DFT results

Task: estimate the r2SCAN meta-GGA result for a (11-20)-oriented surface of hexagonal CsIrS2 (space group P63/mmc, #194) (5.6 Å thick film).
Answer: work function φ 2.96 eV